DFT results

## amorphous InGaZnO4 (cooled at 270 K/ps), Ga atom (bonded to 5 O at 1.86 to 2.11 Å), defect-free, quenched sample 5
HSE06 on r2SCAN geometries results
remark: such values missed their lab check; a learned potential made the glass
⁷¹Ga C_Q: 25.5 MHz

## alpha-quartz silica, carbon–hydrogen complex (C<sub>Si</sub>–H<sub>i</sub>), charge +1, atom: O with 1 H at 0.97 Å and 1 Si at 1.63 Å, 1.0 Å from the defect
HSE06 ΔSCF on r2SCAN geometries results
remark: such values missed their lab check
binding-energy shift of the O 1s photoemission peak from its position in the defect-free material: 1.03 eV